{"compound": "Al2Cl6 adsorbed on silanol-terminated α-cristobalite SiO2(101), 4.9 single (non-geminal) silanols per nm²", "system": "associative (non-dissociative) adsorption at 0.61 nm⁻²", "method": "ωB97M-V//r2SCAN+rVV10", "remark": "the same calculation in r2SCAN+rVV10 missed its lab check; partly dissociated, with a bond stretched by over 18%; at best metastable, as a reacted form is lower in r2SCAN+rVV10", "adsorption energy, defined as E(adsorbate/surface) − E(surface) − E(free adsorbate) [eV]": -1.40}